Simulation summary

Task: estimate the PBEsol on HSE06 geometries result for the Na-Zn pair (Na(i)–Zn(Si)) in Si-I (charge 0, spin 1/2, about Cs symmetry, nucleus: Na with 1 Zn at 2.50 Å and 9 Si at 2.54 to 2.83 Å, part of the defect, 2.77 Å from the atom with the most spin) (remark: probably depends on the cell's size; the isotropic part lacks core polarization).
Answer: isotropic ²³Na hyperfine coupling a -0.12 MHz and axial ²³Na hyperfine coupling b (A∥ = a + 2b) 1.29 MHz

Task: estimate the HSE06 result for B on Mg's site next to Na on Mg's site in MgO (Fm-3m) (charge -1, spin 1/2, about Cs symmetry, nucleus: Na with 6 O at 2.17 to 2.23 Å and 1 B at 2.56 Å, part of the defect, 2.56 Å from the atom with the most spin) (remark: the isotropic part lacks core polarization).
Answer: isotropic ²³Na hyperfine coupling a 9.47 MHz and axial ²³Na hyperfine coupling b (A∥ = a + 2b) 0.57 MHz

Q: What does PBEsol on HSE06 geometries give for the Na-Na pair (Na(Sr)–Na(Sr)) in tetragonal SrTiO3 (I4/mcm) (charge -1, spin 1/2, about C1 symmetry, nucleus: Na with 11 O at 2.60 to 2.97 Å, part of the defect, 6.19 Å from the atom with the most spin) (remark: this charge is never the stable one; some of the distortion may be the host's own; the isotropic part lacks core polarization)?
A: The isotropic ²³Na hyperfine coupling a is -0.09 MHz and the axial ²³Na hyperfine coupling b (A∥ = a + 2b) is 0.06 MHz.